When PbCdSn2Se4 (C2/m) is calculated with r²SCAN, the mean distance between the selenium site and the 6 closest atoms is 3.002 Å.